Formula & Case & Theory & Remark & Isotropic ²⁹Si hyperfine parameter A_iso [MHz] & ²⁹Si anisotropic hyperfine parameter b (with A∥ = a + 2b) [MHz] \\
\hline
elemental silicon & In_Si–V_Si complex, charge 0, spin 1/2, about C2h symmetry, nucleus: Si with 4 Si at 2.36 to 2.38 Å, 3.93 Å from the atom with the most spin, mean of 2 alike & r2SCAN on HSE06 geometries & sensitive to the k-mesh; the isotropic part lacks core polarization & -12.2 & -1.97 \\